Computed values

bare (0001) face of ruthenium, dicobalt hexacarbonyl tert-butylacetylene adsorbed on a full inhibitor layer of aniline (bound by aniline → C6H6N* + ½ H2; 1.9 per nm²), 1.57 nm² supercell
functional: transition-state theory on rev-vdW-DF2//r2SCAN+rVV10
remark: not checked against measurements; with estimated vibrations
Arrhenius activation energy of molecular desorption (250 °C): 0.84 eV
log10 of the rate constant of molecular desorption in s⁻¹ (150 °C): 8.8
log10 of the rate constant of molecular desorption in s⁻¹ (250 °C): 10.8
log10 of the rate constant of molecular desorption in s⁻¹ (350 °C): 12.1

bare (110) face of molybdenum, MoO2Cl2 adsorbed on a full inhibitor layer of hexanethiol (bound by HexSH → C6H13S* + ½ H2; 5.9 per nm²), less one molecule per cell,, 1.54 nm² supercell
functional: transition-state theory on r2SCAN+rVV10
remark: not checked against measurements; it binds more strongly between the inhibitors; the adsorbed precursor is ionized, so this holds only at about one per cell; the reference layer relaxed to a lower form; with estimated vibrations
Arrhenius activation energy of molecular desorption (400 °C): 0.75 eV
log10 of the prefactor of molecular desorption in s⁻¹ (400 °C): 16.4
log10 of the rate constant of molecular desorption in s⁻¹ (250 °C): 9.1
log10 of the rate constant of molecular desorption in s⁻¹ (400 °C): 10.8
log10 of the rate constant of molecular desorption in s⁻¹ (550 °C): 11.8

amorphous Al2O3 with 7.2 OH per nm², WF6 adsorbed on a full inhibitor layer of (dimethylamino)trimethylsilane (bound by SiMe3(NMe2) + H* → SiC3H9* + C2H7N; 2.7 per nm²), 1.11 nm² cell
functional: transition-state theory on r2SCAN+rVV10
remark: not checked against measurements; one patch of a glass that a learned potential made; the slab has a lower form; with estimated vibrations
Arrhenius activation energy of molecular desorption (400 °C): 0.31 eV
log10 of the prefactor of molecular desorption in s⁻¹ (400 °C): 15.5
log10 of the rate constant of molecular desorption in s⁻¹ (250 °C): 12.4
log10 of the rate constant of molecular desorption in s⁻¹ (400 °C): 13.1

amorphous SiO2 with 4.1 OH per nm², MoO2Cl2 adsorbed on a full inhibitor layer of benzoic acid (bound by PhCOOH + OH* → C7H5O2* + H2O; 3.4 per nm²), less one molecule per cell,, 1.45 nm² cell
functional: transition-state theory on ωB97M-V//r2SCAN+rVV10
remark: not checked against measurements; one patch of a glass that a learned potential made; the slab has a lower form; with estimated vibrations
Arrhenius activation energy of molecular desorption (400 °C): 0.94 eV

bare TiC(100) slab, bis(ethylcyclopentadienyl)ruthenium adsorbed on a full inhibitor layer of butanethiol (bound by BuSH → C4H9S* + H*; 2.5 per nm²), 1.21 nm² supercell
functional: transition-state theory on optB88-vdW//r2SCAN+rVV10
remark: not checked against measurements; with estimated vibrations
Arrhenius activation energy of molecular desorption (250 °C): 1.18 eV
log10 of the rate constant of molecular desorption in s⁻¹ (150 °C): 4.2
log10 of the rate constant of molecular desorption in s⁻¹ (250 °C): 6.9
log10 of the rate constant of molecular desorption in s⁻¹ (350 °C): 8.7

bare (111) face of copper, tricarbonyl(trimethylenemethane)ruthenium adsorbed on a full inhibitor layer of 1,3-diisopropylimidazol-2-ylidene (bound by IiPr → IiPr*; 1.3 per nm²), less one molecule per cell,, 1.48 nm² supercell
functional: transition-state theory on r2SCAN+rVV10
remark: not checked against measurements; with estimated vibrations
Arrhenius activation energy of molecular desorption (250 °C): 1.13 eV
log10 of the prefactor of molecular desorption in s⁻¹ (250 °C): 18.1
log10 of the rate constant of molecular desorption in s⁻¹ (150 °C): 4.6
log10 of the rate constant of molecular desorption in s⁻¹ (250 °C): 7.2
log10 of the rate constant of molecular desorption in s⁻¹ (350 °C): 8.9

La₂O₃(0001) (hexagonal, hydroxylated, 10.0 OH/nm²), RuO4 adsorbed, 1.20 nm² supercell
functional: transition-state theory on HSE06-D3(BJ)//r2SCAN+rVV10
remark: not checked against measurements; an electron probably moves on adsorption; its electronic state is in doubt; the slab has a lower form; the surface has many forms, and lower ones may exist
Arrhenius activation energy of molecular desorption (250 °C): 0.85 eV
log10 of the rate constant of molecular desorption in s⁻¹ (150 °C): 6.1
log10 of the rate constant of molecular desorption in s⁻¹ (250 °C): 8.0
log10 of the rate constant of molecular desorption in s⁻¹ (350 °C): 9.3
log10 of the rate constant of molecular desorption in s⁻¹ (450 °C): 10.2

amorphous Si3N4 with 4.3 NH2 and 4.3 NH per nm², tetrakis(dimethylamido)hafnium adsorbed on a full inhibitor layer of 1,2-ethanedithiol (bound by ethanedithiol + NH2* → C2H5S2* + NH3; 3.4 per nm²), 1.16 nm² cell
functional: transition-state theory on ωB97M-V//r2SCAN+rVV10
remark: not checked against measurements; one patch of a glass that a learned potential made; the reference layer relaxed to a lower form; the slab has a lower form; with estimated vibrations
Arrhenius activation energy of molecular desorption (250 °C): 0.89 eV
log10 of the rate constant of molecular desorption in s⁻¹ (150 °C): 9.4
log10 of the rate constant of molecular desorption in s⁻¹ (250 °C): 11.4
log10 of the rate constant of molecular desorption in s⁻¹ (350 °C): 12.8

bare (110) face of tungsten, MoOF4 adsorbed on a full inhibitor layer of butanethiol (bound by BuSH → C4H9S* + ½ H2; 6.1 per nm²), less one molecule per cell,, 1.48 nm² supercell
functional: transition-state theory on rev-vdW-DF2//r2SCAN+rVV10
remark: not checked against measurements; it binds more strongly between the inhibitors; the adsorbed precursor is ionized, so this holds only at about one per cell; the reference layer relaxed to a lower form; with estimated vibrations
Arrhenius activation energy of molecular desorption (400 °C): 1.27 eV
log10 of the rate constant of molecular desorption in s⁻¹ (250 °C): 3.7
log10 of the rate constant of molecular desorption in s⁻¹ (400 °C): 6.4
log10 of the rate constant of molecular desorption in s⁻¹ (550 °C): 8.1

amorphous HfO₂ slab terminated by 6.7 F per nm², MoO2Cl2 adsorbed on a full inhibitor layer of (dimethylamino)trimethylsilane (bound by SiMe3(NMe2) + F* → C2H6N* + SiC3H9F; 2.5 per nm²), less one molecule per cell,, 1.19 nm² supercell
functional: transition-state theory on ωB97M-V//r2SCAN+rVV10
remark: not checked against measurements; one patch of a glass that a learned potential made; the slab has a lower form; with estimated vibrations
Arrhenius activation energy of molecular desorption (400 °C): 1.26 eV
log10 of the rate constant of molecular desorption in s⁻¹ (250 °C): 5.9
log10 of the rate constant of molecular desorption in s⁻¹ (400 °C): 8.6
log10 of the rate constant of molecular desorption in s⁻¹ (550 °C): 10.3

amorphous WO3 with 4.1 OH per nm² (a model of tungsten's native oxide), MoCl5 adsorbed on a full inhibitor layer of acetic acid (bound by AcOH + OH* → C2H3O2* + H2O; 3.4 per nm²), 1.46 nm² cell
functional: transition-state theory on optB88-vdW//r2SCAN+rVV10
remark: not checked against measurements; one patch of a glass that a learned potential made; with estimated vibrations
Arrhenius activation energy of molecular desorption (400 °C): 1.10 eV
log10 of the rate constant of molecular desorption in s⁻¹ (250 °C): 7.6
log10 of the rate constant of molecular desorption in s⁻¹ (400 °C): 10.0
log10 of the rate constant of molecular desorption in s⁻¹ (550 °C): 11.5

bare TiN(100) slab, tricarbonyl(cycloheptatriene)molybdenum adsorbed on a full inhibitor layer of bis(dimethylamino)dimethylsilane (bound by SiMe2(NMe2)2 → SiC4H12N* + C2H6N*; 1.1 per nm²), less one molecule per cell,, 1.78 nm² supercell
functional: transition-state theory on rev-vdW-DF2//r2SCAN+rVV10
remark: not checked against measurements; with estimated vibrations
Arrhenius activation energy of molecular desorption (250 °C): 1.62 eV
log10 of the rate constant of molecular desorption in s⁻¹ (150 °C): 0.9
log10 of the rate constant of molecular desorption in s⁻¹ (250 °C): 4.6
log10 of the rate constant of molecular desorption in s⁻¹ (350 °C): 7.1

wurtzite CoO(0001) with 5.7 bridging OH per nm² (a model of native cobalt oxide), bis(ethylcyclopentadienyl)ruthenium adsorbed on a full inhibitor layer of butylphosphonic acid (bound by BuPO3H2 → PC4H10O3* + H*; 2.8 per nm²), 1.40 nm² supercell
functional: transition-state theory on HSE06-D3(BJ)//r2SCAN+rVV10
remark: not checked against measurements; with estimated vibrations
Arrhenius activation energy of molecular desorption (250 °C): 0.85 eV
log10 of the rate constant of molecular desorption in s⁻¹ (150 °C): 8.0
log10 of the rate constant of molecular desorption in s⁻¹ (250 °C): 10.0
log10 of the rate constant of molecular desorption in s⁻¹ (350 °C): 11.3

a-Si₂N₂O with NH₂, OH and NH surface densities of 1.7, 3.4 and 3.4 nm⁻², bis(ethylcyclopentadienyl)ruthenium adsorbed on a full inhibitor layer of (dimethylamino)trimethylsilane (bound by SiMe3(NMe2) + H* → SiC3H9* + C2H7N; 2.5 per nm²), less one molecule per cell,, 1.18 nm² supercell
functional: transition-state theory on optB88-vdW//r2SCAN+rVV10
remark: not checked against measurements; one patch of a glass that a learned potential made; the slab has a lower form; with estimated vibrations
Arrhenius activation energy of molecular desorption (250 °C): 0.87 eV
log10 of the rate constant of molecular desorption in s⁻¹ (150 °C): 7.9
log10 of the rate constant of molecular desorption in s⁻¹ (250 °C): 9.9
log10 of the rate constant of molecular desorption in s⁻¹ (350 °C): 11.2

Ru(0001) surface covered by disordered RuO₂ with 3.8 OH/nm² (Ru native-oxide model), tetrakis(dimethylamido)hafnium adsorbed on a full inhibitor layer of 3-hexyne (bound by hexyne → C6H10*; 0.6 per nm²), 1.57 nm² supercell
functional: transition-state theory on r2SCAN+rVV10
remark: not checked against measurements; one patch of a glass that a learned potential made; with estimated vibrations
Arrhenius activation energy of molecular desorption (250 °C): 3.14 eV
log10 of the prefactor of molecular desorption in s⁻¹ (250 °C): 22.2
log10 of the rate constant of molecular desorption in s⁻¹ (150 °C): -15.2
log10 of the rate constant of molecular desorption in s⁻¹ (250 °C): -8.0
log10 of the rate constant of molecular desorption in s⁻¹ (350 °C): -3.2

bare TiSi₂(001) in the C54 phase, H2O adsorbed on a full inhibitor layer of acetylacetone (enol) (bound by Hacac → C5H7O2* + H*; 2.6 per nm²), 1.57 nm² supercell
functional: transition-state theory on r2SCAN+rVV10
remark: this method missed its lab check on layers' densities and losses; includes a rearrangement of the surface; the slab has a lower form
Arrhenius activation energy of molecular desorption (250 °C): 0.51 eV
log10 of the prefactor of molecular desorption in s⁻¹ (250 °C): 16.9
log10 of the rate constant of molecular desorption in s⁻¹ (150 °C): 10.8
log10 of the rate constant of molecular desorption in s⁻¹ (250 °C): 12.0
log10 of the rate constant of molecular desorption in s⁻¹ (350 °C): 12.8

amorphous MoO3 with 4.1 OH per nm² (a model of molybdenum's native oxide), MoCl5 adsorbed on a full inhibitor layer of butylphosphonic acid (bound by BuPO3H2 + OH* → PC4H10O3* + H2O; 3.4 per nm²), 1.46 nm² cell
functional: transition-state theory on r2SCAN+rVV10
remark: not checked against measurements; one patch of a glass that a learned potential made; with estimated vibrations
Arrhenius activation energy of molecular desorption (400 °C): 1.03 eV
log10 of the prefactor of molecular desorption in s⁻¹ (400 °C): 17.4
log10 of the rate constant of molecular desorption in s⁻¹ (250 °C): 7.4
log10 of the rate constant of molecular desorption in s⁻¹ (400 °C): 9.6
log10 of the rate constant of molecular desorption in s⁻¹ (550 °C): 11.0

bare (111) face of platinum, MoO2Cl2 adsorbed on a full inhibitor layer of acetic acid (bound by AcOH → C2H3O2* + ½ H2; 7.2 per nm²), 1.67 nm² supercell
functional: transition-state theory on optB88-vdW//r2SCAN+rVV10
remark: not checked against measurements; with estimated vibrations
Arrhenius activation energy of molecular desorption (400 °C): 0.49 eV
log10 of the rate constant of molecular desorption in s⁻¹ (250 °C): 11.7
log10 of the rate constant of molecular desorption in s⁻¹ (400 °C): 12.7

Si(100)-(2×1), with one Cl on each dimer atom, tetrakis(ethylmethylamido)hafnium adsorbed, 1.18 nm² cell
functional: transition-state theory on optB88-vdW//r2SCAN+rVV10
remark: not checked against measurements; an electron probably moves on adsorption; crowded by its periodic images
Arrhenius activation energy of molecular desorption (250 °C): 0.93 eV
log10 of the rate constant of molecular desorption in s⁻¹ (150 °C): 8.1
log10 of the rate constant of molecular desorption in s⁻¹ (250 °C): 10.3
log10 of the rate constant of molecular desorption in s⁻¹ (350 °C): 11.7
log10 of the rate constant of molecular desorption in s⁻¹ (450 °C): 12.7

bare (111) face of iridium, bis(ethylcyclopentadienyl)ruthenium adsorbed on a full inhibitor layer of aniline (bound by aniline → aniline*; 1.3 per nm²), less one molecule per cell,, 1.59 nm² supercell
functional: transition-state theory on r2SCAN+rVV10
remark: not checked against measurements; with estimated vibrations
Arrhenius activation energy of molecular desorption (250 °C): 1.24 eV
log10 of the prefactor of molecular desorption in s⁻¹ (250 °C): 18.2
log10 of the rate constant of molecular desorption in s⁻¹ (150 °C): 3.5
log10 of the rate constant of molecular desorption in s⁻¹ (250 °C): 6.3
log10 of the rate constant of molecular desorption in s⁻¹ (350 °C): 8.2

amorphous Ta2O5 with 4.7 OH per nm², carrying the product of O-H* + MoO2Br2 → O-MoO2Br* + HBr, H2 adsorbed, 1.27 nm² cell
functional: transition-state theory on optB88-vdW//r2SCAN+rVV10
remark: not checked against measurements; one patch of a glass that a learned potential made; the precursor's own reaction is doubtful; the reference surface relaxed to a lower form; the slab has a lower form
Arrhenius activation energy of molecular desorption (250 °C): 0.05 eV
log10 of the rate constant of molecular desorption in s⁻¹ (150 °C): 11.9
log10 of the rate constant of molecular desorption in s⁻¹ (250 °C): 12.0
log10 of the rate constant of molecular desorption in s⁻¹ (350 °C): 12.0
log10 of the rate constant of molecular desorption in s⁻¹ (450 °C): 12.1